First-principles data

α-cristobalite SiO₂(101) with 4.9 Q3 silanols (single Si-OH) per nm², reaction O-VCl3* + NH3 → O-VCl2(NH2)* + HCl (co-reactant's ligand exchange; following O-H* + VCl4 → O-VCl3* + HCl; the grafted V is bonded to one O and one OH of the surface), 1.63 nm² surface cell; r2SCAN+rVV10 (remark: this method missed its lab check on barriers; a lower path may exist); activation barrier (from the adsorbed state) 1.69 eV; transition-state energy (relative to the separated reactants) 0.38 eV; reverse barrier (from the adsorbed products) 0.11 eV; overall barrier (largest rise from any state to a later one, desorption included) 1.93 eV
Ge(100)-(2×1), with one SH and one H on each dimer, and every SH on the same side of the row, reaction S-H* + InMe3 → S-InMe2* + CH4 (first ligand exchange), 1.28 nm² cell; r2SCAN+rVV10 (remark: this method missed its lab check on barriers); activation barrier (from the adsorbed state) 0.60 eV; transition-state energy (relative to the separated reactants) -0.15 eV; reverse barrier (from the adsorbed products) 2.18 eV; overall barrier (largest rise from any state to a later one, desorption included) 0.60 eV
(2×1)-reconstructed Si₀.₅Ge₀.₅(100) surface with each dimer atom terminated by one fluorine atom, etch step (*Si)GeF3 + *Ge-F → *Si + *Ge + GeF4(g) (GeF4 leaving, with a neighbour's F; once the site has reacted with 2 F2), at the Ge that starts bonded to F at 1.70, F at 1.76, F at 1.76, F at 2.27 and Si at 2.37 Å, whose 2.37 Å bond breaks, 1.22 nm² cell; HSE06-D3(BJ)//r2SCAN+rVV10 (remark: r2SCAN+rVV10 missed its lab check on barriers; a higher saddle may lie on the way; one random arrangement of the alloy; the saddle covers only a later part of the step); activation barrier 1.64 eV; overall barrier (largest rise from any state to a later one, desorption included) 1.64 eV
Si(100)-(2×1):Cl with one Cl on each dimer atom, etch step (*Si)2SnCl2 + Cl(g) → (*Si)SnCl3 + *Si• (Cl• breaking the Sn-Si back bond, from the Sn side; once the site has reacted with 1 Cl2; Sn in place of the reacting Si atom), 1.18 nm² surface cell; RPBE//r2SCAN+rVV10 (remark: r2SCAN+rVV10 missed its lab check on barriers; a structure isn't fully relaxed; includes the strain of a crowded layer; its electronic state is in doubt; semilocal DFT tends to lower or remove radicals' barriers); activation barrier (from the adsorbed state) 0.21 eV; reverse barrier 1.10 eV; overall barrier (largest rise from any state to a later one) 0.21 eV